Calculated properties

## Dy2CdS4 (space group Fd-3m)
HSE06 hybrid DFT results
electronic contribution to the dielectric constant: 5.35
refractive index: 2.31
Δn: 0.000
normal-incidence reflectance below the band gap: 0.157
high-frequency polarizability α∞: 24.7 Å³ per formula unit

## B₂Cs₂LiNdO₆ (space group Pbcm)
r2SCAN meta-GGA results
Cs RMS displacement per axis at 298 K: 0.132 Å
Li RMS displacement per axis at 298 K: 0.112 Å
Nd RMS displacement per axis at 298 K: 0.082 Å
B RMS displacement per axis at 298 K: 0.094 Å
O RMS displacement per axis at 298 K: 0.116 Å